First-principles data

crystal & space group & functional & result \\
\hline
Sr2Ag3Zn4In & P-4m2, #115 & DFT-r2SCAN & electron occupation of the 5p subshell per indium atom 3.3; mean energy of the filled indium 5p states measured from the Fermi level -2.36 eV \\
Zr4PdGa & P4/mcc, #124 & DFT-r2SCAN & electron occupation of the 4d subshell per zirconium atom 3.0; mean energy of the filled zirconium 4d states measured from the Fermi level -1.30 eV; electron occupation of the 4d subshell per palladium atom 9.2; mean energy of the filled palladium 4d states measured from the Fermi level -3.95 eV; electron occupation of the 4s subshell per gallium atom 1.1; mean energy of the filled gallium 4s states measured from the Fermi level -6.48 eV \\
Ag2Zn & P-62m, #189 & DFT-r2SCAN & electron occupation of the 4d subshell per silver atom 9.9; mean energy of the filled silver 4d states measured from the Fermi level -5.08 eV; electron occupation of the 3d subshell per zinc atom 10; mean energy of the filled zinc 3d states measured from the Fermi level -7.69 eV \\
Ca3Pd2Ag3 & P-62m & DFT-r2SCAN & electron occupation of the 4d subshell per palladium atom 9.7; mean energy of the filled palladium 4d states measured from the Fermi level -2.76 eV; electron occupation of the 4d subshell per silver atom 9.9; mean energy of the filled silver 4d states measured from the Fermi level -4.90 eV \\